DFT results

HgCd7S6Se2 in P3m1 was studied in GGA-PBEsol, where its V/N equals 26 Å3/atom.
Mn4NiC2As in P-6m2, #187 was studied in r²SCAN, where its V/N equals 11 Å3/atom.